Simulation summary

Q: What does MACE-MPA-0 (machine-learned potential) give for the point defect V_Ta^0 (site 2 of 4) in Ta4C3 in R3m (supercell of 28 atoms, under carbon-rich conditions)?
A: The defect formation energy is 3.0 eV.

Q: What does GFN1-xTB (tight binding) give for ordered Al0.5Ga0.5P in P-4m2?
A: The bulk modulus is 69 GPa.

Q: What does HSE06@PBE give for indium fluoride in R-3c?
A: The calculated band gap is 6.3 eV.
Measurements on it find a band gap of 8.2 eV.

Q: What does PBEsol give for SnSi2Ge3 in Cm?
A: The calculated gap between filled and empty levels is 0.176 eV.